First-principles data

CuZr (No. 221), +3% biaxial strain in the (111) plane
functional: rSCAN
density of states within about 0.2 eV of the Fermi level: 1.449 states/eV per atom
mean Fermi velocity: 2.758 10⁵ m/s
largest spin moment on one atom: 0.000 μB

Ga3AlN2P2 (Cm), +2.25% shear strain between [010] and [100]
functional: PBEsol
density of states within about 0.2 eV of the Fermi level: 0.084 states/eV per atom
energy relative to the unstrained cell: 1.125 meV/atom
shear stress: 1.036 GPa

MoV (Cmmm)
functional: WC
density of states within about 0.2 eV of the Fermi level: 0.873 states/eV per atom
mean Fermi velocity: 5.104 10⁵ m/s

Cu2CdSnO4 (No. 164), +0.8% biaxial strain in the (11-20) plane
functional: PBE
remark: doubtful: the average over energy may be far from the value at the Fermi level itself, and can even change the other way
density of states within about 0.2 eV of the Fermi level: 0.613 states/eV per atom